First-principles data

HSE06 with spin–orbit coupling predicts that the Hg0.5Zn0.5Se/Cd0.125Mg0.875S0.5Se0.5 interface (substrate: InP(110)) has an electron barrier from the first layer into the second of 1.367 eV, a hole barrier from the first layer into the second of 1.134 eV, a calculated first layer's gap of 0.850 eV and a calculated second layer's gap of 3.350 eV.
r2SCAN with HSE06 band edges gives BePd on O-terminated diamond(001) (remark: this method failed its lab check) an electron barrier of 3.25 eV and a hole barrier of 2.04 eV.
r2SCAN+rVV10 with HSE06 band edges predicts that a film of D03 triiron silicide (111) on rock-salt strontium polonide (100) (remark: this method failed a lab check: a barrier's change between two metals on one substrate) has an electron barrier of 0.27 eV and a hole barrier of 1.23 eV.
r2SCAN+rVV10 with HSE06 band edges predicts that a film of 4H silicon carbide (10-10) on orthorhombic copper cadmium germanium sulfide (110) has a valence offset (film less substrate) of -0.78 eV and a conduction offset (film less substrate) of 0.66 eV.